[GFN1-xTB (tight binding)] In5P2As2Sb in Imm2: volume = 29 Å³/atom
[rigid-ion Morse (force field)] rhombohedral CoMgO2 in R-3m: volume = 10 Å³/atom